Task: estimate the DFT-PBEsol result for substitutional Zn on the Si site in SiO$_{2}$ [P6$_{3}$22] (substitution level 1/12).
Answer: total spin magnetic moment of the cell 2 μ_B and maximum atom-resolved spin moment 0.293 μ_B

Q: What does optB86b-vdW+SOC give for substitutional Ba on the La site in infinite-layer LaNiO$_{2}$ (substitution level 1/8) (remark: doubtful)?
A: The total spin magnetic moment of the cell is 1.854 μ_B and the maximum atom-resolved spin moment is 0.218 μ_B.